First-principles data

[r²SCAN] YBS3 (space group R-3c): magnetic moment = 0.00 μB per atom
[the calculation of magnetocrystalline anisotropy (cubic symmetry alone, to second order)] Rb3CrF6 (space group Fm-3m): self-consistent anisotropy constant K in r2SCAN = 0.00 MJ/m³, self-consistent anisotropy energy per magnetic atom in r2SCAN = 0.000 meV
[r²SCAN] ScMnGa (space group P4/nmm): formation energy = -0.48 eV per atom
[HSE06] NaTlGa2S4 (space group P4/mcc): computed band gap = 2.65 eV